{"compound": "tetragonal O7Pb3Zr2", "space_group": "No. 139", "system": "external pressure of 3 GPa", "method": "GGA-PBE", "electron effective mass m* [mₑ]": 0.39}